ωB97M-V//ωB97X-D3(BJ) run on gaseous Ir(NH2)⁻, doublet, anion of: amidoiridium finished: ΔE_elec (quartet − doublet) = 0.21 eV
ωB97M-V//ωB97X-D3(BJ) run on gaseous FeBr2(CO)4⁺, doublet, cation of: dibromotetracarbonyliron finished: ΔE_elec (quartet − doublet) = 0.60 eV
ωB97M-V//ωB97X-D3(BJ) run on gaseous Mo(cod)⁻, doublet, anion of: (1,5-cyclooctadiene)molybdenum (remark: a ground state's spin is unsure; spin-contaminated) finished: ΔE_elec (quartet − doublet) = 0.05 eV
ωB97M-V//ωB97X-D3(BJ) run on gaseous Mo(C4H6)(CO)⁻, doublet, anion of: (butadiene)(carbonyl)molybdenum (remark: a ground state's spin is unsure) finished: ΔE_elec (quartet − doublet) = 0.09 eV
B2GP-PLYP-D3(BJ)//ωB97X-D3(BJ) run on gaseous W(OMe)4⁻, doublet, anion of: tetramethoxotungsten finished: ΔE_elec (quartet − doublet) = 0.50 eV
B2GP-PLYP-D3(BJ)//ωB97X-D3(BJ) run on gaseous Mo(C6H6)(CO)⁺, doublet, cation of: (benzene)(carbonyl)molybdenum finished: ΔE_elec (quartet − doublet) = 0.61 eV
PBE0-D3(BJ)//ωB97X-D3(BJ) run on gaseous Ru(MeCp), name: (methylcyclopentadienyl)ruthenium finished: ΔE_elec (quartet − doublet) = 0.32 eV
PBE0-D3(BJ)//ωB97X-D3(BJ) run on gaseous NiH(acac)⁺, doublet, cation of: (acetylacetonato)hydridonickel finished: ΔE_elec (quartet − doublet) = 0.26 eV
PBE0-D3(BJ)//ωB97X-D3(BJ) run on gaseous Ru(OMe)2⁺, doublet, cation of: dimethoxoruthenium (remark: a ground state's spin is unsure) finished: ΔE_elec (quartet − doublet) = 0.04 eV
ωB97M-V//ωB97X-D3(BJ) run on gaseous Ti(NMe2)2⁻, doublet, anion of: bis(dimethylamido)titanium finished: ΔE_elec (quartet − doublet) = 0.38 eV
B2GP-PLYP-D3(BJ)//ωB97X-D3(BJ) run on gaseous HfCpCl⁻, doublet, anion of: chloro(cyclopentadienyl)hafnium finished: ΔE_elec (quartet − doublet) = 0.44 eV
PBE0-D3(BJ)//ωB97X-D3(BJ) run on gaseous Ru(allyl)I⁺, doublet, cation of: (allyl)iodoruthenium (remark: a ground state's spin is unsure) finished: ΔE_elec (quartet − doublet) = -0.09 eV